Computed values

- SrCaMgF6 (P-31c): r²SCAN (remark: without LO-TO splitting) highest phonon wavenumber at q = 0 (without LO–TO splitting) 510 cm^-1